First-principles data

r²SCAN predicts that an O atom (bonded to 3 Ga at 1.84 to 1.97 Å) in amorphous indium gallium zinc oxide with an atomic ratio of In:Ga:Zn = 1:4:1 (no defects, quench #7) (remark: such values missed their lab check; a learned potential made the glass) has a ¹⁷O C_Q of 4.72 MHz and an EFG asymmetry parameter η of 0.14. HSE06 ΔSCF on HSE06+D3(BJ) geometries gives an O atom (bonded to 2 Si at 1.62 to 1.65 Å with an angle of 119°; 2.7 Å from the defect's centre; 6.0 Å into the amorphous SiO2 from the other interface) at an O vacancy (charge 0; 7.6 Å into the amorphous SiO2 from the interface) in a stack of amorphous SiO2 on monolayer MoS2 (remark: atoms' shifts narrowly missed their lab check; one small model of the interface) a ΔBE (O 1s, same atom, with defect minus without) of -0.37 eV.